Compound & Space group & Theory & Remark & ΔE$_{f}$ [eV/atom] \\
\hline
Y$_{3}$Se$_{2}$S$_{2}$ & C2/m, no. 12 & DFT (PBEsol) & - & -1.98 \\
RbCrS$_{2}$ & C2/c, no. 15 & r2SCAN meta-GGA & - & -1.11 \\
Sn$_{5}$C$_{3}$Si$_{2}$ & Imm2, no. 44 & r2SCAN meta-GGA & - & 0.95 \\
InTaO$_{4}$ & C2, no. 5 & DFT (PBEsol) & - & -2.40 \\
PbMgZn2Te4 & P3m1 & DFT-LDA & - & -0.38 \\
TlTaO$_{4}$ & P2/c, no. 13 & DFT (PBEsol) & - & -2.03 \\
Ti$_{3}$Co$_{4}$Al & P4/mmm, no. 123 & DFT-LDA & doubtful: it includes the strain energy of another functional's geometry & -0.51 \\
Y$_{6}$Rh$_{2}$Al$_{5}$InGe$_{4}$ & Amm2, no. 38 & HSE06 hybrid DFT & - & -1.00 \\